With PET-OMat-S+D3(BJ) (machine-learned potential), we obtain for a Ta-on-Ga substitution (TaGa) (site 2 of 2) in 3R-GaSe (1/14 substitution) a substitutional energy of 2.50 eV.
With PBEsol, we obtain for Mg substituting for Ti in anatase TiO2 in I41/amd (1 in 10) a substitutional energy of 6.28 eV.
With r2SCAN, we obtain for Se substituting for O in ferroelectric LiNbO3 in R3c (1 in 24) a substitutional energy of 5.34 eV.
Calculations on a Fe-on-Pt substitution (FePt) in Cu3Au-type PtNi3 (1/8 substitution) with AM05 (remark: doubtful: it includes the strain energy of another functional's geometry) yield a substitutional energy of 0.11 eV.
Calculations on a Ni-on-Si substitution (NiSi) (next to 2 Si and 6 Zr) in monoclinic Si2 Zr1 in C2/c (1/20 substitution) with MACE-MPA-0 (machine-learned potential) yield a substitutional energy of 0.30 eV.
With vdW-DF-cx, we obtain for a Nb-on-Fe substitution (NbFe) in awaruite (Ni3Fe) (1/8 substitution) (remark: doubtful: it includes the strain energy of another functional's geometry) a substitutional energy of -0.59 eV.
With BEEF-vdW, we obtain for a Bi-on-Sn substitution (BiSn) in hexagonal Cu1 Pt1 Sn2 Zn3 in P63/mmc (1/12 substitution) (remark: doubtful: it includes the strain energy of another functional's geometry) a substitutional energy of 0.47 eV.
With PET-OMat-S (machine-learned potential), we obtain for a Ga-on-Al substitution (GaAl) (11-fold site) in monoclinic Al4 Cr1 Pt2 in C2/m (1/24 substitution) a substitutional energy of 0.53 eV.
Calculations on an Al-on-Co substitution (AlCo) (next to 8 Ga) in tetragonal Co3 Ga2 Zn1 in P4/mmm (1/12 substitution) with SOGGA (remark: doubtful: it includes the strain energy of another functional's geometry) yield a substitutional energy of 1.34 eV.
With r2SCAN+D4, we obtain for a Br-on-Se substitution (BrSe) in tetragonal ordered Hg0.5Zn0.5Se in P-4m2 (1/16 substitution) (remark: doubtful: it includes the strain energy of another functional's geometry) a substitutional energy of 0.41 eV.
Calculations on a Ta-on-Sr substitution (TaSr) in monoclinic Ga2 Sr1 Y1 Zn2 in C2/m (1/4 substitution) with WC (remark: doubtful: it includes the strain energy of another functional's geometry) yield a substitutional energy of 3.08 eV.
With LDA, we obtain for a Te-on-S substitution (TeS) in corundum-type In2S3 (1/24 substitution) (remark: doubtful: it includes the strain energy of another functional's geometry) a substitutional energy of 1.25 eV.
With SevenNet-0 (machine-learned potential), we obtain for an In-on-Al substitution (InAl) (5-fold site) in tetragonal Al3 La1 Si1 in I4mm (1/15 substitution) a substitutional energy of 0.44 eV.
Calculations on Pb substituting for Ga in Zr3GaN2 in P63/mmc (1 in 6) with HSE06 yield a substitutional energy of 0.53 eV.
Calculations on S substituting for Te (site 2 of 3) in SbTe in P-3m1 (1 in 24) with PET-OMat-S+D3(BJ) (machine-learned potential) yield a substitutional energy of -0.17 eV.
Calculations on an In-on-Zn substitution (InZn) in cubic Hg2 La1 Zn1 in Fm-3m (1/8 substitution) with r2SCAN (remark: doubtful) yield a substitutional energy of -0.48 eV.
With r2SCAN, we obtain for Te substituting for Cu (site 2 of 2) in kesterite Cu2ZnGeS4 in I-4 (1 in 8) (remark: doubtful: the cells may differ in a second way, such as a distortion that only some of them made, so their differences needn't come from the stated change) a substitutional energy of 3.30 eV.
Calculations on a Cr-on-Mo substitution (CrMo) in tetragonal Mo1 Pd1 Ti2 in P4/mmm (1/8 substitution) with r2SCAN+rVV10 yield a substitutional energy of 0.61 eV.
Calculations on a F-on-O substitution (FO) (6-fold site) in monoclinic La2 O3 in C2/m (-1% biaxial strain in the (11-20) plane, 1/18 doping) with vdW-DF-C09 (remark: doubtful: it includes the strain energy of another functional's geometry) yield a substitutional energy of 0.75 eV.
With r2SCAN+D3(BJ)-ATM, we obtain for a N-on-O substitution (NO) in tetragonal Cs3 Ir1 O4 in I4/mmm (1/16 substitution) a substitutional energy of 3.18 eV.
Calculations on an O-on-C substitution (OC) in trigonal C1 Hf1 Zr1 in P3m1 (1/9 substitution) with r2SCAN+D3(BJ)-ATM yield a substitutional energy of -3.47 eV.
Calculations on a W-on-Ta substitution (WTa) (next to 3 Mo and 11 Ta) in rhombohedral Mo1 Ta6 in R-3m (1/24 substitution) with PBEsol yield a substitutional energy of -0.01 eV.
With r2SCAN, we obtain for a Lu-on-Nb substitution (LuNb) in fergusonite LaNbO4 (1/4 substitution) a substitutional energy of 3.76 eV.
Calculations on an As-on-Ni substitution (AsNi) in CuAl2-type Ta2Ni (1/8 substitution) with LDA (remark: doubtful: it includes the strain energy of another functional's geometry) yield a substitutional energy of -0.96 eV.
With r2SCAN, we obtain for Pd substituting for Ag (site 2 of 2) in Ag2CuPTe4 in I-4 (1 in 8) a substitutional energy of 0.08 eV.
With r2SCAN+rVV10, we obtain for a Mn-on-Zn substitution (MnZn) in zincblende ZnTe (1/16 substitution) a substitutional energy of 0.01 eV.
With r2SCAN+SOC, we obtain for a Cd-on-Ag substitution (CdAg) in tetragonal Ag1 Au2 Sn1 in P4/mmm (1/8 substitution) (remark: doubtful: it includes the strain energy of another functional's geometry) a substitutional energy of -0.18 eV.
Calculations on a Be-on-Mg substitution (BeMg) in tetragonal ordered Mg0.2Hg0.4Zn0.4Se in I-4m2 (1/5 substitution) with r2SCAN+D3(BJ)-ATM+SOC (remark: doubtful: it includes the strain energy of another functional's geometry) yield a substitutional energy of 1.15 eV.
With PET-MAD-S 1.6 (machine-learned potential), we obtain for an As-on-Si substitution (AsSi) (3-fold site) in monoclinic Hf2 Ni2 Si3 in P21/m (1/12 substitution) a substitutional energy of 0.75 eV.
Calculations on a Bi-on-Ge substitution (BiGe) (site 2 of 8) in trigonal ordered Sn0.25Si0.25Ge0.5 in P3m1 (1/24 substitution) with PBEsol yield a substitutional energy of 1.09 eV.
With PBEsol, we obtain for a Sb-on-Ge substitution (SbGe) in tetragonal Ag1 Ge2 Pd1 Sr1 in I-4m2 (1/10 substitution) a substitutional energy of -0.18 eV.
With r2SCAN+rVV10, we obtain for an O-on-N substitution (ON) (site 2 of 2) in trigonal Cr1 N1 Ta1 in P31m (1/9 substitution) a substitutional energy of -0.36 eV.